Simulation summary

crystal & case & method & remark & core-level Zn 2p binding-energy shift (relative to its element's mean in the defect-free film, mean over 5 sites where that is Zn) [eV] & core-level Zn 2p binding-energy shift (relative to its element's mean in the defect-free film, lowest of 5 sites where that is Zn) [eV] & core-level Zn 2p binding-energy shift (relative to its element's mean in the defect-free film, highest of 5 sites where that is Zn) [eV] \\
\hline
a-InGaZnO4 (low density, 5.53 g/cc) & nearest metal to an H on metal at an O vacancy holding one H (charge -1; with two electrons trapped on metals) & r2SCAN ΔSCF & not checked against measurements; a learned potential made the glass; without the cell's charged background, about 0.2 eV higher per unit of positive charge; some sites may ionize in a larger cell; most sites include a lasting rearrangement of the glass; most sites are probably less stable than at charge +1 & 0.23 & -0.10 & 0.45 \\